DFT results

Crystal, Space group, Theory, Elastic constant C44 [GPa], Poisson's ratio (Hill average), Longitudinal speed of sound in a polycrystal [km/s], Transverse speed of sound in a polycrystal [km/s], Elastic Debye temperature [K]
Y2SbSe, R-3m, PET-OMat-S (machine-learned potential), 52.82, 0.284, 4.406, 2.418, 267.7